| formula | case | functional | remark | mean initial-state chemical shift in O 1s binding energy with respect to the same sites in the defect-free host [eV] |
|---|---|---|---|---|
| InGaZnO₄ with an amorphous structure | 13 O atoms (those within 4 Å of the defect) at interstitial H (charge -1; as H on metal; nearest metals Ga at 1.9 Å, In at 1.9 Å, Ga at 3.2 Å, Ga at 3.2 Å and Ga at 3.4 Å) | DFT (r2SCAN) | not checked against measurements; a learned potential made the glass; usually not the lowest form at this charge; includes a lasting rearrangement of the glass; without the cell's charged background, about 0.2 eV higher per unit of positive charge | -0.12 |